Simulation summary

Crystal	Symmetry	Method	Atomic volume [Å3/atom]
W2MoO9	Cmmm, #65	PET-OMat-S (machine-learned potential)	15.5